Calculated properties

compound  case  functional  remark  result
methylated amorphous SiO2 (a model of SiOCH), with 2.8 Si-CH3 and 1.4 OH per nm²  reaction C5H9O2* + H2 → tBuCOOH + H* at a full inhibitor layer of pivalic acid (bound by tBuCOOH + OH* → C5H9O2* + H2O; 0.7 per nm²), 1.45 nm² cell, gas at 10 Pa  transition-state theory on ωB97M-V//r2SCAN+rVV10  r2SCAN+rVV10 missed its lab check on layers' densities and losses; one patch of a glass that a learned potential made; the slab may have a lower form  log10 of the net rate per site in s⁻¹ at 150 °C, ignoring competing reactions -20.8; log10 of the net rate per site in s⁻¹ at 250 °C, ignoring competing reactions -16.4; log10 of the net rate per site in s⁻¹ at 350 °C, ignoring competing reactions -13.4; log10 of the net rate per site in s⁻¹ at 450 °C, ignoring competing reactions -11.3
bare W(110)  reaction [C2H5O]* + HfI4 → I* + [C2H5O]HfI3 at a full inhibitor layer of ethanol (bound by EtOH → C2H5O* + ½ H2; 6.7 per nm²), less one molecule per cell,, 1.48 nm² cell, gas at 10 Pa  transition-state theory on optB88-vdW//r2SCAN+rVV10  not checked against measurements; a lower path may exist; from a constrained structure, not a true saddle; the reference layer relaxed to a lower form; the separated products may be too high; the top may be a constrained point on the way into the layer; with estimated vibrations  log10 of the net rate per site in s⁻¹ at 150 °C, ignoring competing reactions -19.9; log10 of the net rate per site in s⁻¹ at 250 °C, ignoring competing reactions -16.4; log10 of the net rate per site in s⁻¹ at 350 °C, ignoring competing reactions -13.9
NH2/NH-terminated amorphous Si3N4 (4.3 NH2/nm², 4.3 NH/nm²)  reaction [C6H5S]* + Mo(CO)6 → [C6H5S]Mo(CO)5* + CO at a full inhibitor layer of benzenethiol (bound by PhSH + NH2* → C6H5S* + NH3; 3.4 per nm²), supercell area 1.16 nm², p_gas = 10 Pa  transition-state theory on r2SCAN+rVV10  not checked against measurements; an unconfirmed saddle; its edge-sharing tetrahedra may be unusually reactive; one patch of a glass that a learned potential made; the separated products may be too high; the slab has a lower form; with estimated vibrations  log10 of the net rate per site in s⁻¹ at 150 °C, ignoring competing reactions -27.7; log10 of the net rate per site in s⁻¹ at 250 °C, ignoring competing reactions -22.5; log10 of the net rate per site in s⁻¹ at 350 °C, ignoring competing reactions -18.9
amorphous HfO2 film surface with an areal OH density of 6.7/nm²  reaction [C6H6N]* + HfCp2Me2 → Me* + [C6H6N]Hf(C5H5)2Me (HfCp2Me2 = bis(cyclopentadienyl)dimethylhafnium) at a full inhibitor layer of aniline (bound by aniline + OH* → C6H6N* + H2O; 4.2 per nm²), supercell area 1.19 nm², p_gas = 10 Pa  transition-state theory on ωB97M-V//r2SCAN+rVV10  not checked against measurements; one patch of a glass that a learned potential made; with estimated vibrations  log10 of the net rate per site in s⁻¹ at 150 °C, ignoring competing reactions -17.9; log10 of the net rate per site in s⁻¹ at 250 °C, ignoring competing reactions -15.0; log10 of the net rate per site in s⁻¹ at 350 °C, ignoring competing reactions -13.0
amorphous Al2O3 film surface with an areal OH density of 7.2/nm²  reaction O-H* + MoO2Cl2 → O-MoO2Cl* + HCl at a full inhibitor layer of trichloro(propyl)silane (bound by Si(nPr)Cl3 + H* → SiC3H7Cl2* + HCl; 2.7 per nm²), less one molecule per cell,, supercell area 1.11 nm², p_gas = 10 Pa  transition-state theory on optB88-vdW//r2SCAN+rVV10  not checked against measurements; a higher saddle may lie on the way; one patch of a glass that a learned potential made; the slab has a lower form; with estimated vibrations  log10 of the net rate per site in s⁻¹ at 250 °C, ignoring competing reactions 2.8; log10 of the net rate per site in s⁻¹ at 400 °C, ignoring competing reactions 1.9; log10 of the net rate per site in s⁻¹ at 550 °C, ignoring competing reactions 1.4
bare (0001) face of ruthenium  reaction [C4H9S]* + HfCp2Cl2 → Cl* + [C4H9S]Hf(C5H5)2Cl (HfCp2Cl2 = dichlorobis(cyclopentadienyl)hafnium) at a full inhibitor layer of butanethiol (bound by BuSH → C4H9S* + ½ H2; 5.7 per nm²), supercell area 1.57 nm², p_gas = 10 Pa  transition-state theory on optB88-vdW//r2SCAN+rVV10  not checked against measurements; from a constrained structure, not a true saddle; the final products' energy is unknown; with estimated vibrations  log10 of the net rate per site in s⁻¹ at 150 °C, ignoring competing reactions -85.9; log10 of the net rate per site in s⁻¹ at 250 °C, ignoring competing reactions -69.9; log10 of the net rate per site in s⁻¹ at 350 °C, ignoring competing reactions -59.1
clean TiN(100) surface  reaction [C4H9S]* + Hf(NMe2)4 → NMe2* + [C4H9S]Hf(NMe2)3 (Hf(NMe2)4 = tetrakis(dimethylamido)hafnium) at a full inhibitor layer of butanethiol (bound by BuSH → C4H9S* + ½ H2; 5.6 per nm²), supercell area 1.78 nm², p_gas = 10 Pa  transition-state theory on optB88-vdW//r2SCAN+rVV10  not checked against measurements; from a constrained structure, not a true saddle; its electronic state is in doubt; the final products' energy is unknown; the reference layer relaxed to a lower form; with estimated vibrations  log10 of the net rate per site in s⁻¹ at 150 °C, ignoring competing reactions -83.1; log10 of the net rate per site in s⁻¹ at 250 °C, ignoring competing reactions -68.7; log10 of the net rate per site in s⁻¹ at 350 °C, ignoring competing reactions -58.8
wurtzite CoO(0001) with 5.7 bridging OH per nm² (a model of cobalt's native oxide)  reaction RuCp2 → Ru(C5H5)* + C5H5* (RuCp2 = bis(cyclopentadienyl)ruthenium), 1.40 nm² cell, gas at 10 Pa  transition-state theory on r2SCAN+rVV10  this method missed its lab check on sticking probabilities; a lower path may exist; the product can fall back, so it assumes a further step that takes 1 s; the saddle covers only part of the step; with estimated vibrations  log10 of the net rate per site in s⁻¹ at 150 °C, ignoring competing reactions -19.4; log10 of the net rate per site in s⁻¹ at 250 °C, ignoring competing reactions -18.2; log10 of the net rate per site in s⁻¹ at 350 °C, ignoring competing reactions -17.4; log10 of the net rate per site in s⁻¹ at 450 °C, ignoring competing reactions -16.8